Calculated properties

The (130) surface of Ag2PbHgTe3S (space group Cm) was studied in r2SCAN+rVV10, where its surface formation energy equals 0.3 J/m^2. 1:2 ordered perovskite barium calcium tantalate was studied in HSE, where its calculated E_g (direct) equals 5.05 eV, its crystal density equals 7.23 g/cm3 and its formation energy ΔE_cp relative to the most competing phases equals -63 meV per atom. orthorhombic Cd2ZnSe3 (space group Imm2, no. 44) was studied in the study of doping limits (r2SCAN+rVV10, against HSE06's band edges), where its n-type doping limit below the CBM equals -0.62 eV and its lowest Fermi level attainable by p-type doping, referenced to the VBM equals -0.29 eV. PdAl31O48 (space group R3) was studied in r²SCAN, where its crystal density equals 4.13 g/cm3, its formation energy ΔE_cp relative to the most competing phases equals 20 meV per atom and its E_coh equals 6.35 eV atom⁻¹.